Computed values

CCSD(T)//PBE0-D3(BJ) run on gas-phase reaction Al(SiH3)3 → Al(SiH3)2 + SiH3 (remark: not checked against measurements) finished: DH_298 (bond dissociation enthalpy) = 280.0 kJ/mol
PW6B95-D3(BJ)//ωB97X-D3(BJ) run on protonolysis reaction SiH2Cl2(g) + CH3CH(CH3)OH(g) → SiHCl2OCH(CH3)2(g) + H2(g) (remark: the same calculation in ωB97M-V missed its lab check on activation energies) finished: H(TS) − H(separated reactants) at 298 K on the singlet (S = 0) surface = 100.2 kJ/mol